elementary step *Si(CH<sub>3</sub>)<sub>3</sub>(N(CH<sub>3</sub>)<sub>2</sub>) → *Si(CH<sub>3</sub>)<sub>3</sub> + *N(CH<sub>3</sub>)<sub>2</sub> on the (110) surface of molybdenum / optB88-vdW//rev-vdW-DF2 (remark: the same calculation in rev-vdW-DF2 missed its lab check; a lower path, on which other bonds change too, may exist; only an estimate, as no saddle converged) / reaction barrier measured from the adsorbed reactant 1.09 eV / apparent activation barrier, referenced to the gas-phase reactant -0.09 eV
reaction HCN* → CH* + N* on Ru(0001) precovered with 9.8 CH per nm², lateral cell area: 1.02 nm² / r2SCAN+rVV10//rev-vdW-DF2 (remark: the same calculation in rev-vdW-DF2 missed its lab check on clean surfaces' barriers) / reaction barrier measured from the adsorbed reactant 0.84 eV / reverse activation energy relative to the separately adsorbed products 1.52 eV / ΔΔE_TS (covered − clean, each vs. gas phase) 0.89 eV